Simulation summary

Calculations on an In atom (bonded to 5 O; 3.08 Å from the defect) at interstitial H (charge -1; as H on metal; nearest metals Zn at 1.6 Å, Ga at 1.8 Å, Ga at 2.7 Å, In at 3.1 Å and Ga at 3.3 Å) in amorphous InGaZnO4 with LAK on r2SCAN geometries (remark: such values missed their lab check, which had only other elements; a learned potential made the glass; usually not the lowest form at this charge) yield a C_Q(¹¹⁵In) of -215 MHz.